Simulation summary

crystal & system & functional & remark & solution energy referenced to the isolated Co atom [eV] \\
\hline
Co interstitial in a-InGaZnO$_{4}$ & in charge state +2, E$_{F}$ = (E$_{VBM}$ + E$_{CBM}$)/2, averaged over the most favourable site per cell & HSE06 on r²SCAN geometries & not checked against measurements; a learned potential made the glass & -6.33 \\